DFT results

a parallel bilayer of H-MoTe2 in AbA BcB stacking, under a vertical pressure of 1 GPa, sites lettered from the bottom, anions in capitals / HSE06 on r²SCAN+rVV10 geometries (remark: not checked against measurements) / valence band splitting at the K point (top two bands): 81 meV / mean on-site electrostatic potential of the top layer with respect to that of the bottom layer: -65.2 mV
gas-phase dissociative ionization e⁻ + BCl3(PMe3) → BCl2(PMe3)⁺ + Cl + 2 e⁻ / ωB97M-V//ωB97X-D3(BJ) (remark: not checked against measurements) / thermodynamic energy threshold E$_{thr}$ at 0 K: 10.03 eV
the reaction Si(CH3)2(OH)* → Si(CH3)(OH)* + CH3* on Mo(110) / harmonic transition-state theory on rev-vdW-DF2 (remark: this method missed its lab check on barriers) / log₁₀ of the forward rate constant k$_{f}$ (s⁻¹) at 200 °C: 7.4 / log₁₀ of the forward rate constant k$_{f}$ (s⁻¹) at 300 °C: 8.3 / log₁₀ of the forward rate constant k$_{f}$ (s⁻¹) at 400 °C: 9.0 / log10 k$_{b}$ (s⁻¹ per site, unit coverages) at 300 °C: 4.6
Cl atom loss from gaseous Hf(SiH$_{3}$)Cl$_{3}$ to form Hf(SiH$_{3}$)Cl$_{2}$ / r²SCAN-D4//ωB97X-D3(BJ) (remark: not checked against measurements) / bond cleavage energy at 0 K: 5.47 eV
dissociation of SiBrCl* into SiCl* and Br* on the Si-terminated HfSi(210) surface (lattice parameters b < c < a) / optB88-vdW//rev-vdW-DF2 (remark: not checked against measurements) / reaction energy for separately adsorbed reactants and products: -0.29 eV
gas-phase dissociative ionization e⁻ + As(vinyl)3 → As(vinyl)2⁺ + C2H3 + 2 e⁻ / r²SCAN-D4//ωB97X-D3(BJ) (remark: not checked against measurements) / thermodynamic energy threshold E$_{thr}$ at 0 K: 10.02 eV
gaseous GeFCl2⁺, singlet, cation of: dichlorofluorogermyl radical / ωB97X-D3(BJ) / Hirshfeld atomic charge of Ge: 0.83 e / Hirshfeld atomic charge of F: -0.11 e / Hirshfeld charge per Cl atom: 0.14 e
amorphous In-Ga oxide (In:Ga = 3:1), In atom (with a share of the trapped electrons; neighbours O at 2.12, 2.13, 2.14 and 2.34 Å; nearest metal In at 3.00 Å; 1.79 Å from the defect) at an O vacancy (charge 0; the missing O was bonded to 3 In; nearest metals In at 1.8 Å, In at 2.2 Å, In at 2.3 Å, In at 2.8 Å and Ga at 3.8 Å) / LAK on r²SCAN geometries (remark: such values missed their lab check, which had only other elements; a learned potential made the glass) / ¹¹⁵In nuclear quadrupole coupling constant (C_Q): 235 MHz / η$_{Q}$: 0.55
free-standing (101) slab of polar orthorhombic (Pca21) HfO$_{2}$ with 12 cation layers, polarization along c, 1 F⁻ adsorbed on the positive surface and 1 O replaced by F on the negative surface per 36 Å² cell / r²SCAN+rVV10 (remark: not checked against measurements) / surface excess stress parallel to the cell edge of length 5.01 Å (positive values indicate tension): 0.23 N/m / in-plane surface stress normal to the 5.01 Å lattice vector (positive = tensile): 5.35 N/m / shear surface stress abs(f$_{12}$) (axis 1 along the 5.01 Å lattice vector): 0.54 N/m
In/Sb co-substituted rutile TiO$_{2}$ (1 In and 1 Sb per 8 f.u., each replacing one Ti), stress-free monoclinic cell (Cm), most stable ordering examined, axes of the rutile prototype with a ≤ b, constant-strain values for one domain at 0 K / r²SCAN+rVV10 with PBEsol's Born charges and ε∞ (remark: this method missed its lab check; the cell is polar, so this may be a frozen ferroelectric's response; undoped rutile TiO2 comes out much too soft) / mean static relative permittivity: 106 / a-axis static dielectric constant: 84.6 / static dielectric constant along b: 84.6 / static relative permittivity along the c axis: 150
B-substituted wurtzite AlN (4.17% cation-site substitution), (0001) thin film under +3% biaxial strain, one quasirandom Al$_{46}$B$_{2}$N$_{48}$ supercell / r²SCAN+rVV10 (remark: not checked against measurements) / open-circuit longitudinal sound velocity along the c axis: 10.56 km s⁻¹
amorphous SiO$_{2}$ surface with 4.1 OH groups per nm², loss peak (mostly the O-H stretch of hydrogen-bonded OH bonded to Mo and Si) in the infrared difference spectrum (after less before, reacting groups only, field normal to the surface, 20 cm-1 line width) of the step O-H* + O-MoCl4* → (O)2MoCl3* + HCl (earlier: MoCl5 binds at O-H and loses Cl as HCl), simulation cell of 1.5 nm² / r²SCAN+rVV10 (remark: not checked against measurements; one small patch, and a learned potential made the glass; the product may have lower forms) / infrared (IR) absorption intensity lost per simulation cell, as for one line of the same height: 1.6 km/mol
Ni5Al3 [Cmmm], interstitial Ni, Ni-Ni dumbbell on Ni's site, oriented about ⟨001⟩, with the a axis shorter than b / PBEsol + dilute-defect thermodynamics with r²SCAN vibrations (remark: not checked against measurements) / log10 of the equilibrium defect site fraction (per lattice site) at 400 °C, on-stoichiometry: -26.0 / log10 c$_{eq}$ (per lattice site) at 400 °C, Al-rich by 0.2 at.%: -26.5 / log10 c$_{eq}$ (per lattice site) at 400 °C, Ni-rich by 0.2 at.%: -25.5
gaseous Nb(NEt2)3, name: tris(diethylamido)niobium / r²SCAN-D4//ωB97X-D3(BJ) (remark: the singlet is spin-contaminated, so the true gap may differ much) / singlet energy relative to the triplet (without ZPE): 0.25 eV
I atom loss from gaseous WI$_{5}$ to form WI$_{4}$ / B2GP-PLYP-D3(BJ)//ωB97X-D3(BJ) (remark: not checked against measurements) / bond cleavage energy at 0 K: 1.61 eV
Sn-doped 3C-SiC (F-43m) with 3.12% of the Si sites substituted (1.5×10²¹ cm⁻³), periodically doped with neutral impurities, r2SCAN cell parameters from before doping, excluding SOC / DFT (r2SCAN) (remark: not checked against measurements) / calculated host E$_{g}$ without dopants: 1.720 eV / calculated lowest unoccupied minus highest occupied band energy in the doped supercell over the k-point set: 1.718 eV